Calculated properties

At the DFT-r2SCAN level, CoNiIr3In2 (Aem2) shows a total magnetic moment per atom of 0.5 Bohr magnetons per atom.
According to DFT-r2SCAN, Pd3InSi4 (C2/m) has a ΔEf of -0.3 eV atom⁻¹.
At the DFT-HSE06 level, Ca2Cu2Te3 (R-3m) shows a total magnetic moment per atom of 0.0 Bohr magnetons per atom.
At the DFT-r2SCAN level, grossular (Ca3Al2Si3O12) shows a ΔEf of -3.3 eV atom⁻¹. Measurements on it find a formation enthalpy of -6632.9 kJ/mol (grossular, 298 K).
At the DFT-HSE06 level, Pt8ReO4(PO4)(SO4)6 (P-4) shows a calculated SOC-corrected band gap of 1.01 eV.
According to DFT-r2SCAN, Cu3Co2Se4 (P-42m) has a cell volume per atom of 19 Å³ per atom.
At the DFT-r2SCAN level, a (101) slab of NbO(PO4) (Pnma) shows an ionization potential of 8.3 eV.
According to DFT-r2SCAN, ScVGe (I4/mmm) (species: O2) has an energy release (−ΔE) on reactive uptake of O2 of 11.48 eV per molecule and a first-step gravimetric O2 capacity of 1.8 %.
At the r2SCAN+U level, InAl2GeO6 (R-3) shows a cell volume per atom of 12 Å³ per atom.
At the r2SCAN+rVV10 level, YBiIrSe5 (C2/m) shows a ΔEf of -0.9 eV atom⁻¹.
According to DFT-r2SCAN, Ba9B60O20 (C2) has a calculated direct band gap of 0.10 eV.
According to DFT-r2SCAN, SmCo2Be2 (I4/mmm) (remark: 4f moments left out) has a largest site-resolved magnetic moment of 1.13 Bohr magnetons, a μ_0M_s of 0.00 T, a magnitude of the spin polarization at the Fermi level of 0.00 % and a FM stabilisation energy against the most favourable competing order of -62 meV per magnetic atom.
According to r2SCAN+U, Mn5SiO12 (Cmmm) has a shear elastic modulus of 134 GPa and an E of 343 GPa.
At the DFT-r2SCAN level, TiRuTeO7 (P21/c) shows a mass density of 5.91 g/cm3, an energy relative to competing phases of 2 meV atom⁻¹ and an energy of cohesion of 5.04 eV atom⁻¹.
At the DFT-r2SCAN level, a (011) slab of Mg2TiNbO5N (P1) shows a surface energy of 1.4 J/m2.
At the DFT-r2SCAN level, Cr2HfGeSe6 (Fdd2) shows a ΔEf of -0.9 eV atom⁻¹.